NdSb2O4I (space group P4/mmm) was studied in SOGGA11, where its highest spin magnetic moment among all atomic sites equals 2.850 Bohr magnetons.
A (11-20) surface slab of CuGdO2 (about 7 Å thick (on the ordered crystal's own axes)) was studied in r2SCAN, where its highest spin magnetic moment among all atomic sites equals 6.895 Bohr magnetons.
Within vdW-DF, F6MgMnRb2 (space group Fm-3m) is found to have a highest spin magnetic moment among all atomic sites of 4.613 Bohr magnetons.
The (10-10) surface of CuPtF6 (space group R-3) (5.8 Å film) was studied in HSE06, where its highest spin magnetic moment among all atomic sites equals 0.933 Bohr magnetons.